Q: What does HSE06 give for AuSnGeAs in R3m, #160?
A: The theoretical band gap is 0.00 eV.

Task: estimate the HSE06 result for KTbHgBr6 in P-31c, #163 (remark: 4f levels left out).
Answer: theoretical band gap 3.46 eV

Q: What does HSE06 give for CsTaB2O6 in Pmn21, #31?
A: The theoretical band gap is 4.97 eV.

Q: What does r2SCAN+rVV10 give for Li2PbPaBr8 in P-1, #2?
A: The theoretical band gap is 1.20 eV.

Q: What does r2SCAN+rVV10 give for Na2PbInBr5 in Cmc21?
A: The theoretical band gap is 2.63 eV.

Task: estimate the HSE06 result for Bi2MgIrO6 in P21/c.
Answer: theoretical band gap 1.01 eV

Task: estimate the HSE06 result for CaOsSi in P4/nmm, #129.
Answer: theoretical band gap 0.00 eV

Q: What does HSE06 give for Li3Cu4FeO8 in C2/m, #12?
A: The theoretical band gap is 0.00 eV.

Q: What does HSE06 give for HgAl2O4 in I-4, #82?
A: The theoretical band gap is 3.02 eV.

Task: estimate the r2SCAN result for CmZnPO in R-3m, #166.
Answer: theoretical band gap 1.22 eV

Task: estimate the HSE06 result for MgCoF4 in I-42m, #121.
Answer: theoretical band gap 5.50 eV

Q: What does HSE06 give for La2N2Te in C2/c, #15?
A: The theoretical band gap is 1.27 eV.